Computed values

Crystal	Symmetry	System	Theory	Result
orthorhombic AgAu$_{2}$CaIn$_{3}$Y$_{2}$	Imm2, no. 44	-	HISS	density of electronic states g(E) within roughly 0.4 eV on either side of the Fermi level 0.346 states/eV per atom
cubic LiPbRhTi	F$\bar{4}$3m, no. 216	keeping the LiZrRhPb lattice	optB88-vdW	Hill-averaged shear modulus G$_{H}$ 19.47 GPa; modulus of elasticity (Hill average) 53.76 GPa; elastic tensor component C$_{11}$ 100.5 GPa; elastic tensor component C$_{12}$ 62.27 GPa; elastic tensor component C$_{44}$ 19.71 GPa